Simulation summary

Compound	Symmetry	Method	Average distance from the Hg site to its 4 nearest neighbors [Å]
MgHg$_3$TeSe$_3$	Cm, monoclinic	DFT (PBEsol)	2.701
CuHgAlSe$_3$	Cm, monoclinic	HSE06 hybrid DFT	2.670
Cd$_5$Hg$_3$S$_7$Te	Cm, monoclinic	HSE06 hybrid DFT	2.597
Hg3Zn2CdS3Se3	Cm	HSE06 hybrid DFT	2.604
Hg$_4$Te$_2$SSe	Cm, monoclinic	DFT (PBEsol)	2.719
HgBr3	C2	DFT (PBEsol)	2.641
Pb$_2$HgZnSe$_4$	Pm, monoclinic	r2SCAN meta-GGA	2.674
Hg$_5$ZnS$_2$Te$_4$	Cm, monoclinic	r2SCAN meta-GGA	2.754
PbHg$_2$ZnSe$_4$	Pm, monoclinic	r2SCAN meta-GGA	2.710
Sr$_2$Hg$_2$As$_3$	C2/m, monoclinic	r2SCAN meta-GGA	2.800
AgHgInTe$_3$	Cm, monoclinic	r2SCAN meta-GGA	2.853